We ran transition-state theory on PBEsol on an isolated Ir adatom at an Co-alloyed A-type step edge on Ir(111) (Co in alternate edge sites) (remark: the same calculation in r2SCAN+rVV10 missed its lab check on barriers; the adatom is metastable, as it's lower once it enters or rearranges the surface; the added element's arrangement is assumed; the prefactor is assumed, and may be tenfold off) and found that its rate per path of descending the step by exchange (25 °C) is 1.5e+10 s⁻¹ and its rate per path of descending the step by exchange (100 °C) is 4.2e+10 s⁻¹. When Mo/Rh(100), single adatom at a close-packed step is calculated with transition-state theory on r2SCAN+rVV10 with PBEsol's prefactor (remark: this method missed its lab check on barriers; the program warned about an electronic state; the slab's magnetism may be an artefact; the prefactor is assumed, and may be tenfold off), the rate per path of descending the step by exchange (25 °C) is 10000 s⁻¹, the rate per path of descending the step by exchange (100 °C) is 510000 s⁻¹, the rate per path of descending the step by exchange (250 °C) is 4.4e+07 s⁻¹ and the rate per path of descending the step by exchange (400 °C) is 5.1e+08 s⁻¹.